First-principles data

Compound & Symmetry & System & Method & Result \\
\hline
SrCaSc4O8 & #216 & +0.75% biaxial strain in the (110) plane & DFT-r2SCAN & theoretical minimum direct band gap 4.471 eV \\
IrCuZn4Si2 & #187 & - & HSEsol & theoretical band gap E_g 0.0 eV \\